Calculated properties

NiCuZn$_{2}$ (space group P4/mmm), (102) facet | the study of adsorption in HSE06+D4 (starting from r2SCAN's structures) | E$_{ads}$(H) from HSE06+D4 -0.65 eV | ΔE$_{ads}$(CH$_{3}$) at the HSE06-D4 level 0.71 eV | E$_{ads}$(H) − E$_{ads}$(CH$_{3}$) (HSE06+D4) -1.37 eV
TiW$_{7}$ (space group P4/mmm), (100) facet | the study of adsorption in HSE06+D4 (starting from r2SCAN's structures) | E$_{ads}$(H) from HSE06+D4 -1.27 eV
Rh$_{2}$SnTe (space group Pmn2$_{1}$), (101) facet | the study of adsorption in HSE06+D4 (starting from r2SCAN+rVV10's structures) | E$_{ads}$(H) from HSE06+D4 -0.48 eV
Hf$_{3}$NbSi$_{6}$As$_{2}$ (space group P$\bar{1}$), (001) facet | the study of adsorption in HSE06+D4 (starting from r2SCAN's structures) | E$_{ads}$(H) from HSE06+D4 -0.13 eV | ΔE$_{ads}$(OH) at the HSE06-D4 level 0.44 eV | E$_{ads}$(H) − E$_{ads}$(OH) (HSE06+D4) -0.57 eV
Hf$_{5}$C$_{4}$N (space group Immm), (010) facet | the study of adsorption in HSE06+D4 (starting from r2SCAN's structures) | E$_{ads}$(H) from HSE06+D4 -0.36 eV | ΔE$_{ads}$(OH) at the HSE06-D4 level -0.86 eV | E$_{ads}$(H) − E$_{ads}$(OH) (HSE06+D4) 0.50 eV
Mg2Nb3N5 (space group C2/m), (103) surface | the study of adsorption in HSE06+D4 (starting from r2SCAN's structures) | E$_{ads}$(H) from HSE06+D4 -0.50 eV | E$_{ads}$(Cl) from HSE06+D4 -2.09 eV | HSE06+D4 adsorption energy difference (H minus Cl) 1.60 eV
W2AlB2 (space group Pmmn), (001) surface | the study of adsorption in HSE06+D4 (starting from r2SCAN's structures) | E$_{ads}$(H) from HSE06+D4 -0.97 eV
RhTi4Se8 (space group P-3m1), (0001) surface | the study of adsorption in HSE06+D4 (starting from r2SCAN's structures) | E$_{ads}$(H) from HSE06+D4 -0.29 eV
LuTa$_{2}$C$_{3}$ (space group Immm), (001) facet | the study of adsorption in HSE06+D4 (starting from r2SCAN's structures) | E$_{ads}$(H) from HSE06+D4 -0.36 eV
PtIn (space group P6$_{3}$/mmc), (10$\bar{1}$0) facet | the study of adsorption in HSE06+D4 (starting from r2SCAN's structures) | E$_{ads}$(H) from HSE06+D4 -0.49 eV | E$_{ads}$(S) from HSE06+D4 -0.18 eV | HSE06+D4 adsorption energy difference (H minus S) -0.31 eV
Hf$_{15}$Ge$_{16}$ (space group Cm), (110) facet | the study of adsorption in HSE06+D4 (starting from r2SCAN's structures) (remark: on one of two sides that nearly tie) | E$_{ads}$(H) from HSE06+D4 -0.34 eV | HSE06+D4 adsorption energy difference (H minus N) 0.77 eV
Ti$_{3}$TaRu$_{3}$Cu$_{2}$ (space group I4mm), (001) facet | the study of adsorption in HSE06+D4 (starting from r2SCAN's structures) | E$_{ads}$(H) from HSE06+D4 -1.15 eV | ΔE$_{ads}$(CO) at the HSE06-D4 level -4.90 eV | E$_{ads}$(H) − E$_{ads}$(CO) (HSE06+D4) 3.75 eV